Simulation summary

At the r2SCAN on HSE06 geometries level, Hg on Ge's site in diamond-cubic Ge (Fd-3m) (at the measured lattice, charge 0, spin 1, about C3v symmetry, nucleus: Ge with 4 Ge at 2.45 Å, 6.19 Å from the atom with the most spin, mean of 6 alike) (remark: the ground state is unsure; probably depends on the cell's size; sensitive to the k-mesh) shows a net spin on the atom (in its Voronoi cell) of 0.033 electrons. At the HSE06 on r2SCAN geometries level, an O atom (bonded to 3 Ga; 2.89 Å from the defect) at an O vacancy (charge +2; the missing O was bonded to 2 Ga and 1 Zn; nearest metals Ga at 2.0 Å, Ga at 2.1 Å, Zn at 2.5 Å, Ga at 3.6 Å and Zn at 3.7 Å) in amorphous Ga-Zn-O with Ga:Zn = 5:1 (remark: such values missed their lab check; a learned potential made the glass) shows a quadrupole coupling C_Q of ¹⁷O of 5.61 MHz. At the r2SCAN meta-GGA level, C trapped at a vacancy of Ta in Ta4N5 (I4/m) (C next to 1 N, host N displaced off the lattice sites) shows a shortest C-N distance of 1.25 Å, a distance of C from the nearest ideal N site (a vacated one) of 0.34 Å and a distance of C from the nearest vacated Ta site of 2.4 Å. According to r2SCAN molecular dynamics, one impact of a neutral 25 eV Ne atom on NH2- and NH-containing a-Si3N4 in a rearranged atomic configuration (incident along the normal, aimed at a point 0.1 Å from the highest Si atom, on a line that passes 0.60 Å from H 0.7 Å above the top and 0.66 Å from N at the top, slab at 0 K) (remark: one trajectory, not a mean; a learned potential made the glass) has a greatest depth of the Ne (below the host's highest atom, negative above it) of 0.01 Å, a closest approach of the projectile to any H atom of 1.25 Å, a closest approach of the projectile to any N atom of 1.46 Å, a closest approach of the projectile to any Si atom of 2.06 Å, a greatest recoil energy of any of the slab's Si atoms of 1.01 eV and a greatest recoil energy of any of the slab's N atoms of 11.12 eV. At the PBEsol on rescaled r2SCAN geometries level, an extra F atom in amorphous Ta75Si25 (mean over cells, without zero-point energy) (remark: not checked against measurements; a most stable site has a host atom moved to another place, and a lower one may have been missed; a learned potential made the glass) shows a solution energy at the most stable site (per atom, from F2 gas) of -2.20 eV. According to LAK with a full core hole on r2SCAN geometries, an O atom (of a hydroxyl; neighbours Ga at 1.88 Å (which has 4 O), Zn at 2.09 Å (4 O), Zn at 2.39 Å (4 O); H at 0.974 Å; 0.97 Å from the defect) at interstitial H (charge +1; as a hydroxyl; nearest metals Zn at 2.6 Å, Ga at 2.6 Å, Zn at 2.7 Å, In at 2.8 Å and In at 3.2 Å) in amorphous InGaZnO4 quenched at 3 K/ps (remark: such values missed their lab check; a learned potential made the glass; includes a lasting rearrangement of the glass) has a shift of the onset of the O K-edge absorption (relative to the same atom without the defect) of 1.80 eV and a shift of the centroid of the O K-edge absorption (relative to the same atom without the defect) of 0.80 eV. At the r2SCAN meta-GGA level, the F_i defect in Mo2C (molybdenum hemicarbide) (Pbcn) (ground-state configuration, F adjacent to 3 Mo and 1 C) shows a Bader charge of F of -0.80 e and a Bader volume of F of 8.6 Å³. At the r2SCAN meta-GGA level, anatase TiO2:F (I41/amd) with F_O on 0.781% of O sites, 4.6×10²⁰ cm⁻³ (neutral dopants on a regular lattice, r2SCAN cell of the dopant-free crystal) (remark: not checked against measurements) shows a change from spin-orbit coupling in the Fermi level's depth in the band (undoped host with as many electrons in rigid bands) of 0.000 eV. According to B2GP-PLYP-D3(BJ)//ωB97X-D3(BJ), the gas-phase dissociative electron attachment e⁻ + WO2(OtBu)2 → WO(OtBu)2⁻ + O (remark: not checked against measurements) has a thermochemical threshold energy at 0 K of 6.77 eV. At the rev-vdW-DF2 level, an ordered monolayer of the amine C10H6F17N (R-NH2 → RNH2*, R = 1H,1H,2H,2H-perfluorodecyl) on pristine (111) facet of Rh (coverage 2.68 molecules nm⁻², 1 per surface cell) shows a number of gauche bonds in the tails of 0 per cell, a mean number of bonds to the surface of 1 per molecule and a bond length from the molecule's N to the surface's Rh of 2.15 Å. At the r2SCAN meta-GGA level, Na migration by the vacancy mechanism in Ti2N (P42/mnm) (on Ti's site, paired with a vacancy of Ti) (remark: not checked against measurements) shows a solute-vacancy binding energy (positive if they attract) of 0.34 eV. According to PBEsol on HSE06 geometries, the V_O–Mg_Zr pair in monoclinic zirconium oxide (charge -1, spin 1/2, on the O site with 3 Zr at a mean 2.09 Å, about C1 symmetry, nucleus: Zr with 6 O at 2.04 to 2.26 Å, with the most spin) (remark: not checked against measurements) has a quadrupole coupling eQVzz/h of ⁹¹Zr of -49.1 MHz. At the HSE06 hybrid DFT level, Pb on Hf's site in monoclinic HfO2 (P21/c) (charge +1, spin 1/2, about C1 symmetry, nucleus: O with 3 Hf at 2.04 to 2.16 Å, 2.72 Å from the atom with the most spin) shows a net p spin on the atom (in its PAW sphere) of 0.066 electrons. According to harmonic transition-state theory on optB88-vdW//rev-vdW-DF2, the reaction ZrI4* + AlI2* → AlI3* + ZrI3* on Al-terminated D023-ZrAl3(110) (remark: the same calculation in rev-vdW-DF2 missed its lab check on barriers; only an estimate, as no saddle converged; further bonds break past the saddle) has a log10 of the forward rate constant in s⁻¹ (200 °C, per site at unit coverages) of 8.0, a log10 of the forward rate constant in s⁻¹ (300 °C, per site at unit coverages) of 8.8, a log10 of the forward rate constant in s⁻¹ (400 °C, per site at unit coverages) of 9.4 and a log10 of the backward rate constant in s⁻¹ (300 °C, per site at unit coverages) of 11.3. According to rev-vdW-DF2, the band of the O-H stretch of hydrogen-bonded OH bonded to Si (the lower in wavenumber of 2 such; one mode per cell) at the reacting site before the step Ta-O-H* + HfCl4 → Ta-O-HfCl3* + HCl (earlier: TaCl5 binds at O-H and loses Cl as HCl, then H2O replaces the grafted group's Cl with OH, releasing HCl (four times)) on Q³ α-cristobalite SiO2(101) surface (4.9 SiOH nm⁻²) (1.6 nm² surface cell) (remark: such values missed their lab check in r2SCAN+rVV10) has a harmonic wavenumber of 2958 cm-1. According to r2SCAN meta-GGA, the V_N–Ca_Ga pair in hexagonal gallium(III) nitride (charge 0, atom: N with 3 Ga at 1.89 to 1.90 Å and 1 Ca at 2.22 Å, 2.2 Å from the defect) (remark: the vacancy's electrons may be shared out unevenly) has a Bader charge of N (ground state) of -1.67 e and a change in the Bader charge of N (from the perfect crystal) of -0.06 e. At the ωB97M-V/SMD//B3LYP-D4 with no outer waters level, the aqueous conversion of [Ce(C2O4)2(OH)(H2O)2]²⁻ (distorted capped trigonal prismatic, doublet, ligand bound by 4 carboxyl O) to [Ce(C2O4)2(OH)]²⁻ (trigonal bipyramidal, doublet, ligand bound by 4 carboxyl O) (balanced by liquid water; ligand, in any protonation state: oxalate) (remark: not checked against measurements) shows a standard Gibbs energy change at 25 °C of -2.6 kJ/mol. At the r2SCAN meta-GGA level, the complex formed by a vanadium atom occupying a Si lattice site and a P atom occupying a C lattice site in 4H-carborundum (4H polytype, charge +2, on the C site with 4 Si at 1.89 Å and the Si site with 4 C at 1.88 to 1.89 Å, atom: C with 3 Si at 1.89 to 1.92 Å and 1 V at 1.90 Å, 1.9 Å from the defect) shows a Bader charge of C (ground state) of -2.29 e and a change in the Bader charge of C (from the perfect crystal) of 0.44 e. At the PBEsol at r2SCAN's lattice level, the Si_Hf–C_O pair in HfZrO4 (hafnium zirconate) (Pc) (polar ortho. phase, Hf and Zr (001) planes stacked alternately, O site of coordination number 4, net charge -2, C1 defect symmetry) (remark: the structure may be metastable in r2SCAN) shows a mean distance from Si to 3 O neighbours (for the defect's Si) of 1.706 Å and a bond length C-Si (at the defect) of 1.824 Å. At the LAK + Landauer transport level, the 12.7°/[110] asymmetric tilt boundary joining the (-6 6 7) plane of one grain to the (-7 7 5) plane of the other in CsCl-type NiAl (remark: the same calculation in r2SCAN missed its lab check on pure metals' clean boundaries; a form of nearly equal energy has another resistance) shows a specific resistance of 0.400 fΩ m², a mean electron reflection probability of 30.0 % and a Landauer conductance per area of 0.7502 ×10¹⁵ S/m². At the r2SCAN+rVV10 level, one S atom on free-standing monolayer 1H-MoS2 with O in place of one S of the upper face (remark: r2SCAN+rVV10 missed the one such barrier measured; bonds of the sheet break open; the guest pulls one of the sheet's atoms from its place; changing places with one of the sheet's atoms may be far easier) shows an energy relative to the free atom (at the transition state for passing through) of 3.30 eV and an energy relative to an adatom on the pristine sheet (at the transition state for passing through) of 5.30 eV. At the RPBE//r2SCAN+rVV10 level, the reaction 1/2 S2(g) → S(surface) on S-covered TiN(100) at a coverage of 5.6 S atoms/nm², starting from the clean surface (0.71 nm² supercell) (remark: not checked against measurements; a rebuilt layer, which a real surface needn't reach) shows a mean reaction energy (from zero up to this coverage) of -0.96 eV and a mean reaction energy (from 2.8 per nm² up to this coverage) of -0.82 eV. At the r2SCAN with a full core hole level, an O atom (neighbours Ga at 1.84 Å (which has 4 O), In at 2.13 Å (5 O), In at 2.15 Å (5 O); 2.36 Å from the defect) at an O vacancy (charge 0; the missing O was bonded to 1 In, 1 Ga and 2 Zn; nearest metals Zn at 1.6 Å, Zn at 1.6 Å, In at 2.0 Å, Ga at 2.3 Å and Zn at 3.3 Å) in amorphous oxide with a metal composition of In:Ga:Zn = 2:1:3 (remark: such values missed their lab check; a learned potential made the glass) shows a shift of the onset of the O K-edge absorption (relative to the same atom without the defect) of -0.29 eV and a shift of the centroid of the O K-edge absorption (relative to the same atom without the defect) of -0.27 eV. According to r2SCAN meta-GGA, an O atom (bonded to 2 In and 2 Zn; 3.43 Å from the defect) at an O vacancy holding one H (charge +1; as H on metal; the missing O was bonded to 5 Zn; nearest metals Zn at 1.9 Å, Zn at 2.0 Å, Zn at 2.1 Å, Zn at 2.4 Å and Zn at 2.5 Å) in amorphous In-Zn-O with In:Zn = 1:2 (remark: such values missed their lab check; a learned potential made the glass) has a quadrupole coupling C_Q of ¹⁷O of -2.22 MHz and a field-gradient asymmetry η of 0.56. At the r2SCAN meta-GGA level, boron at the coincidence-lattice interface of iridium (111) with the nitrogen-terminated (0001) face of WC-type TaN (most stable site, solute coverage 1 atom per 1.02 nm², 16:13 coincidence cell, 13.9° rotation, TaN strained 2.7% and 2.7%) (remark: an idealized interface, with no sites tried inside the TaN) shows a shortest B-N distance from the solute of 1.38 Å, a shortest B-Ir distance from the solute of 1.90 Å, a Bader charge of the B solute of 1.35 e and a Voronoi volume of the B solute of 16.3 Å³. According to HSE06 hybrid DFT, Ga interstitial near the interface of noncrystalline SiO2 on noncrystalline InGaZnO4 (model 2) (in a-InGaZnO4, 0.9 Å from interface 2, nearest neighbours 5 O (q = +3) and 3 O + 1 Si (q = +1)) (remark: one site in one model; a metastable level; includes a wider rearrangement of the stack; not converged with the cell's size; its depth differs with its charge; this method missed its lab check; includes rebonding) has a mass-weighted displacement ΔQ between the charge states (+2/+1) of 31.2 amu^½ Å. At the r2SCAN+rVV10 level, a free-standing (10-11) film of 6 cation layers cut from hexagonal (P-3m1) La2O3 (indexed on a 3.9 × 3.9 × 6.1 Å cell, 2×1 cell, with 5 H2O taken up on each face per 55 Å² cell) (remark: this method missed its lab check) shows a surface energy (mean of both faces, relative to the crystal and free H2O at 0 K) of -0.9 J/m² and an energy change from the bare film (per H2O taken up, negative if favorable) of -1.637 eV. According to r2SCAN on r2SCAN+rVV10 geometries, a freestanding ZrO2 membrane with (101) faces and 6 cation layers, derived from the tetragonal P42/nmc polymorph ((hkl) relative to a 3.6 Å × 3.6 Å × 5.2 Å cell, 1 × 2 in-plane supercell, adsorbate-free, 2 Al on Zr sites with 1 V_O per 91 Å² cell, dopants in the slab's central layers) (remark: not checked against measurements) has a solution energy (taking up corundum and giving off monoclinic ZrO2) of 0.964 eV per Al and a magnitude of the change on doping in the vacuum-level step of 0.26 eV. According to CCSD(T)//ωB97X-D3(BJ), the gas-phase dissociative electron attachment e⁻ + nacnac → CH3NCCHC(CH3)NCH3 + CH3⁻ (parent molecule: the neutral radical of the N,N'-dimethyl-2,4-pentanediiminato ligand) (remark: not checked against measurements) has a thermochemical threshold energy at 0 K of 1.62 eV. According to r2SCAN + one-dimensional multiphonon theory with HSE06 coupling, the V_In–F_O pair in bixbyite indium sesquioxide (Ia-3) (indium site having 6 oxygen neighbours, mean distance 2.19 Å, excess of spin-up over spin-down worth 2 μB at charge +2 and 1 μB at charge +1) (remark: the same atoms are lower as another defect; one charge would lose its carrier to a band; the host also self-traps holes; the repulsion is overstated; such values missed their lab check badly, and real capture can be far faster) has a direct multiphonon capture cross-section at 300 K (hole capture at charge +1) of 8.9e-24 cm². According to optB86b-vdW on r2SCAN geometries, vacancy-mediated Hf diffusion in OsAl (Pm-3m) (initial Hf substitution on the Os sublattice with an Os vacancy, most stable pair places Hf on an Al site, chemical-potential bounds set by the pure elements or zero vacancy formation energy, no other compounds considered) (remark: the same calculation in r2SCAN missed its lab check; an upper bound; diffusion in real samples may be far faster) has an activation energy of diffusion with equilibrium vacancies (Os-rich) of 4.12 eV and an activation energy of diffusion with equilibrium vacancies (Al-rich) of 3.39 eV. At the HSE06 hybrid DFT level, the F_O–C_Al pair in alpha-aluminium oxide (charge +1, spin 1/2, about C1 symmetry, nucleus: O with 1 C at 1.39 Å and 3 Al at 1.97 to 2.16 Å, 1.39 Å from the atom with the most spin) shows a net p spin on the atom (in its PAW sphere) of 0.042 electrons.